According to ωB97M-V//ωB97X-D3(BJ), the gas-phase reaction Sc(OH)3⁻ → Sc(OH)2⁻ + OH (remark: not checked against measurements) has a dissociation energy at 0 K of 4.92 eV. According to ωB97M-V//ωB97X-D3(BJ), the gas-phase dissociation TiCp(OH)2⁻ → Ti(OH)2 + Cp⁻ (remark: not checked against measurements; a ground state's spin is unsure) has a dissociation energy at 0 K of 2.23 eV. According to ωB97M-V//ωB97X-D3(BJ), the gas-phase dissociation MgH(OEt)⁻ → MgH + OEt⁻ (remark: not checked against measurements) has a dissociation energy at 0 K of 2.68 eV. At the ωB97M-V//ωB97X-D3(BJ) level, the gas-phase dissociation Ta(tBu)F4⁺ → TaF4 + tBu⁺ (remark: not checked against measurements) shows a dissociation energy at 0 K of 0.52 eV. At the ωB97M-V//ωB97X-D3(BJ) level, the gas-phase dissociation HfCl3(OPh)⁺ → HfCl2(OPh) + Cl⁺ (remark: not checked against measurements) shows a dissociation energy at 0 K of 9.81 eV. According to ωB97M-V//ωB97X-D3(BJ), the gas-phase dissociation IrO2(OH)⁻ → IrO(OH)⁻ + O (remark: not checked against measurements) has a dissociation energy at 0 K of 4.68 eV. At the ωB97M-V//ωB97X-D3(BJ) level, the gas-phase dissociation MgClI⁺ → MgI + Cl⁺ (remark: not checked against measurements) shows a dissociation energy at 0 K of 8.13 eV. According to ωB97M-V//ωB97X-D3(BJ), the gas-phase dissociation Re(O)Me⁻ → ReO⁻ + CH3 (remark: not checked against measurements; a ground state's spin is unsure) has a dissociation energy at 0 K of 2.80 eV. At the ωB97M-V//ωB97X-D3(BJ) level, the gas-phase dissociation InMeF(dmp)⁻ (rearranged) → InMeF⁻ + dmp (dmp: 3-dimethylaminopropyl) (remark: not checked against measurements; the ion is at best metastable; a dipole-bound anion wouldn't show in this basis) shows a dissociation energy at 0 K of 1.33 eV. According to ωB97M-V//ωB97X-D3(BJ), the dissociation of IrS⁻ into Ir and S⁻ in the gas phase (remark: not checked against measurements; includes a large, rough spin-orbit shift) has a dissociation energy at 0 K of 3.82 eV. According to ωB97M-V//ωB97X-D3(BJ), the gas-phase dissociation GaMe(NH3)⁺ → Ga(NH3)⁺ + CH3 (remark: not checked against measurements) has a dissociation energy at 0 K of 0.89 eV. According to ωB97M-V//ωB97X-D3(BJ), gas-phase fragmentation of the RuS⁻ anion to Ru⁻ and atomic S (remark: not checked against measurements; an atom's spin-orbit lowering may be too small) has a dissociation energy at 0 K of 4.63 eV. According to ωB97M-V//ωB97X-D3(BJ), the gas-phase dissociation BOCl2⁻ → BCl2 + O⁻ (remark: not checked against measurements) has a dissociation energy at 0 K of 8.55 eV. According to ωB97M-V//ωB97X-D3(BJ), Ru(NH3)⁺ → Ru⁺ + NH3 (gas phase) (remark: not checked against measurements; an atom's spin-orbit lowering may be too small) has a dissociation energy at 0 K of 1.88 eV. At the ωB97M-V//ωB97X-D3(BJ) level, MnBr(CO)5⁻(g) → Mn(CO)5⁻(g) + Br(g) (remark: not checked against measurements; far from the other functionals; the double hybrid and the other functionals disagree) shows a dissociation energy at 0 K of 1.93 eV. At the ωB97M-V//ωB97X-D3(BJ) level, gas-phase bond cleavage in H3PO4⁻ yielding HOPO2OH + H⁻ (parent molecule: phosphoric acid) (remark: not checked against measurements; the ion is at best metastable) shows a dissociation energy at 0 K of 3.92 eV.